DFT results

Crystal	Symmetry	Case	Theory	Remark	Result
InN (10-10)	-	12.4 Å thick film	PBE	-	surface energy 1.19 J/m2
Zn4Se3O	Amm2	-	PBE	-	energy of mixing from ZnO and ZnSe in the P42/mnm structure 113.9 meV/atom
InSc2YN4	C2/m	-	LDA	-	volume 12.1 Å³/atom
WSeTe	R3m	2D sheet, 1 ML	LDA	doubtful	electron affinity 3.25 eV
Sn2AuPd (10-10)	P-3m1	11.0 Å thick film	r²SCAN	-	work function 4.35 eV
Si4GeC3	P-43m	-	r²SCAN	doubtful: it includes the strain energy of another functional's geometry	energy of mixing from SiC and SiGe in the F-43m structure 429.0 meV/atom
PbCl2-type BaI2 (001)	-	21.1 Å thick film	r²SCAN	-	ionization energy 5.82 eV
ordered Ge0.25Si0.75O2	P-4	B incorporated on the Si sublattice (B_Si) (site 2 of 2), 1 of 6 replaced	PBEsol	-	calculated widest gap near the Fermi level 4.801 eV; calculated gap between filled and empty levels 0.000 eV
Cu2SrSb2	P4/nmm	Cd incorporated on the Sb sublattice (Cd_Sb) (5-fold site), 25% Cd substitution	LDA	-	density of states within about 0.4 eV of the Fermi level 0.418 states/eV per atom
TiMgSnTe4	R3m	-	r²SCAN	-	net magnetic moment 0.05 μB/atom
AgCuLi2S2	P-4m2	-	PBEsol	-	volume 15.6 Å³/atom
ordered Zr0.5Ti0.5O2	P2_1	-	PBE	-	shortest distance between two atoms 1.862 Å
MoTiSe2Te2	P-6m2	neutral Mo vacancy (V_Mo), 24-atom supercell	LDA	-	density of states within about 0.4 eV of the Fermi level 0.855 states/eV per atom
beta-Ga2O3	C2/m	(100) surface, 6.0 Å film	PBE	doubtful: it includes the strain energy of another functional's geometry	surface energy 0.39 J/m2
AlNbTi2C2	P3m1	W incorporated on the Nb sublattice (W_Nb) (6-fold site), 1 of 8 replaced	MACE-MPA-0 (machine-learned potential)	-	substitution energy 1.07 eV
Ni2LuYSb2	P-4m2	-	PBEsol	-	volume 20.1 Å³/atom
Si7C6Ge	Cm	-	PET-OMat-S (machine-learned potential)	-	bulk modulus 175 GPa
Cu2O	Pn-3m	(111) surface, 7.5 Å film	LDA	-	surface energy 1.22 J/m2
NiLaSi	I4_1md	neutral Si on the Ni site (Si_Ni), 30-atom supercell	PBE	-	mean outward shift of the defect site's first shell of neighbours 0.045 Å; largest shift of a host atom 0.070 Å
FeMgF4	-	slab model of the (100) surface, ~10 Å thick ({110} of the parent tetragonal lattice), outermost F replaced by H	r²SCAN	-	largest spin moment on one atom 3.509 μB
CuZrSiAs	P4/nmm	Ta incorporated on the Zr sublattice (Ta_Zr), 1 of 8 replaced	PBEsol	-	density of states within about 0.4 eV of the Fermi level 0.234 states/eV per atom
HfZr2S6	P-3m1	(11-20) surface, 9.4 Å film	HSE06	-	calculated band gap 1.08 eV
TiZrPbSnO6	R3m	-	revPBE+U	-	elastic constant C33 154.8 GPa; elastic constant C44 10.60 GPa; highest zone-centre vibration of the computed cell 748.0 cm⁻¹; Poisson's ratio (Hill average) 0.373; longitudinal speed of sound in a polycrystal 4.554 km/s; transverse speed of sound in a polycrystal 2.050 km/s
TaSrO3	R-3m	-	PBEsol	-	density of states within about 0.4 eV of the Fermi level 0.220 states/eV per atom